Simulation summary

* a-InGaZnO4 cooled at a rate of 270 × 10¹² K/s, O atom (neighbours Zn at 1.90 Å (which has 3 O), Zn at 2.03 Å (4 O), In at 2.15 Å (3 O), Zn at 2.19 Å (5 O); 2.53 Å from the defect) at an O vacancy (charge +1; the missing O was bonded to 1 In and 3 Zn; nearest metals In at 1.6 Å, Zn at 1.9 Å, Zn at 2.3 Å, Zn at 2.4 Å and Ga at 3.6 Å): LAK on r²SCAN geometries (remark: not checked against measurements; a learned potential made the glass; this form is never the stable one in HSE06) ¹⁷O a_iso -45.1 MHz, principal value of A(¹⁷O) with the smallest magnitude -30.4 MHz, ¹⁷O hyperfine tensor eigenvalue of second-largest magnitude -30.6 MHz, oxygen-17 principal hyperfine parameter A of largest magnitude -74.3 MHz